{"compound": "GaAl₂In₃Se₄Te₂", "system": "two-dimensional crystal, uniaxial strain ε_xx = +3%, x ∥ shortest lattice vector", "method": "PBE+D4", "remark": "doubtful", "direction-averaged hole mass m_h (harmonic mean) [mₑ]": 3.710}
{"compound": "InGa2N3", "space_group": "I-4m2", "system": "+2% biaxial strain in the (001) plane", "method": "CHGNet 0.3.0 (machine-learned potential)", "cell volume per atom [A^3/atom]": 13.1}
{"compound": "NbTaO₅", "space_group": "P2₁/m", "system": "ε_[010] = -2.4%, uniaxial", "method": "DFT (PBE)", "direction-averaged hole mass m_h (harmonic mean) [mₑ]": 2.152, "strain energy per atom [meV atom⁻¹]": 8.724, "axial stress under uniaxial loading (tensile positive) [GPa]": -7.408}
{"compound": "Al4P3As", "space_group": "I-42m", "system": "+1% biaxial strain in the (001) plane, other dimensions held", "method": "DFT (PBEsol)", "electron effective mass [mₑ]": 0.30}
{"compound": "WSeTe", "system": "two-dimensional crystal, strained +1.5% along both in-plane axes", "method": "MACE-MPA-0 (machine-learned potential)", "remark": "without LO-TO splitting", "top zone-centre optical mode [cm^-1]": 257}
{"compound": "Fe₃InNa₄O₈", "space_group": "C2/m", "method": "r2SCAN meta-GGA", "maximum site-projected spin moment [Bohr magnetons]": 4.120}
{"compound": "CaHI (calcium hydride iodide)", "system": "two-dimensional crystal", "method": "DFT (PBEsol)", "thickness between the outermost atoms [angstrom]": 5.510, "cell length a [angstrom]": 3.963, "average I-site bond length (8 nearest neighbors) [angstrom]": 3.300}
{"compound": "ZnSiS3", "space_group": "R3c", "method": "RPBE", "theoretical minimum vertical band gap [eV]": 0.500}
{"compound": "Al₃Pt", "space_group": "P4/mmm", "method": "DFT (PBEsol)", "density of states N(E) averaged over approximately E_F ± 0.2 eV [states/eV per atom]": 0.323}
{"compound": "Mg₅Se₄Te", "space_group": "I4̄m2", "method": "PET-MAD-S 1.6 (machine-learned potential)", "cell volume per atom [A^3/atom]": 27.7}
{"compound": "ZnHgSTe", "space_group": "R3m", "system": "at 6 GPa", "method": "revPBE+D3(BJ)", "cell volume per atom [A^3/atom]": 24.3}
{"compound": "HfTa2NbC4", "space_group": "Cmmm", "method": "r2SCAN+rVV10", "density of states N(E) averaged over approximately E_F ± 0.2 eV [states/eV per atom]": 0.295}
{"compound": "Cd8Se7Te", "space_group": "C2/m", "method": "PET-OMAD-S (machine-learned potential)", "formation enthalpy [eV atom⁻¹]": -0.44}
{"compound": "CoAl", "space_group": "P63/mmc", "system": "no spin", "method": "DFT (PBEsol)", "cell length a [angstrom]": 2.673, "cell parameter along the c axis [angstrom]": 7.697, "mass density [g/cc]": 5.991, "mean distance to the closest neighbouring atom [angstrom]": 2.467, "measured": "CoAl (Pm-3m): density 6.07 g/cm³ (pycnometric)"}
{"compound": "Ni₂V", "space_group": "I4/mmm", "method": "DFT (PBE)", "formation enthalpy [eV atom⁻¹]": -0.21}
{"compound": "CrNb₄TaN₆", "space_group": "P3m1", "system": "ε_[112̄0] = +0.8%, uniaxial", "method": "vdW-DF-cx", "density of states N(E) averaged over approximately E_F ± 0.4 eV [states/eV per atom]": 0.300, "strain energy per atom [meV atom⁻¹]": 1.095, "axial stress under uniaxial loading (tensile positive) [GPa]": 4.165}